a mean-field microkinetic model on RPBE//rev-vdW-DF2 (worse than guessing on published processes) predicts that HfSi grown by thermal ALD on Si-terminated HfSi(210) (indexed with b < c < a) from Hf(N(CH3)2)4 and SiH3Cl in sequence (doses: 10 Pa for 2 s then 100 Pa for 10 s, with 5 s purges) (remark: this model missed its lab check; growth from the precursor alone may be false; the model has no sink for the precursor's carbon, so any that stays limits growth; saturation is unsure, as dense layers rebuild the surface; no growth of HfSi; that may be false, as this functional puts deposition too far uphill) has a net Hf atom uptake per ALD cycle at 400 °C of 0.00 atoms/nm² and a net Si atom uptake per ALD cycle at 400 °C of 0.00 atoms/nm².
a mean-field microkinetic model on optB88-vdW//rev-vdW-DF2 (worse than guessing on published processes) predicts that HfN-on-HfN(100) thermal ALD (Hf/N-terminated starting surface, HfCl4 pulse then N2H4 pulse) (doses: 10 Pa for 2 s then 100 Pa for 10 s, with 5 s purges) (remark: this model missed its lab check; the model lacks some of a nitride's states, so a lack of growth may be false; saturation is unsure, as dense layers rebuild the surface; no growth of HfN; that may be false, as this functional puts deposition too far uphill) has a net Hf atom uptake per ALD cycle at 400 °C of 0.0086 atoms/nm² and a net N atom uptake per ALD cycle at 400 °C of 0.011 atoms/nm².